Computed values

Formula, System, Functional, Remark, Result
surface reaction CHC(C)O* + O* ⟶ CC(C)O* + OH* on the Mo(321) slab, -, rev-vdW-DF2, -, "C-H bond length in the transition state (breaking bond) 1.48 Å; length of the forming H-O bond in the transition state 1.22 Å; transition-state imaginary-mode wavenumber with immobile slab atoms, sign dropped 1462 cm-1; net Bader charge of the adsorbate at the transition state -3.09 e; zero-point energy correction to the forward activation energy -0.16 eV"
reaction Ru(acac)3* → Ru(CH3C(O)CHC(CH2)O)(acac)2* + H* on Ru(0001) precovered with 5.0 H per nm², "1.59 nm² cell, acac: acetylacetonate", rev-vdW-DF2, the search may have missed a lower arrangement of the layer, "C-H bond length in the transition state (breaking bond) 1.43 Å; transition-state imaginary-mode wavenumber with immobile slab atoms, sign dropped 760 cm-1; net Bader charge of the adsorbate at the transition state -1.10 e; zero-point energy correction to the forward activation energy -0.13 eV"